ZnAu2PbSn2 in R3m, #160 was studied in MACE-MPA-0 (machine-learned potential) (remark: without LO-TO splitting), where its top zone-centre optical mode equals 129 cm⁻¹.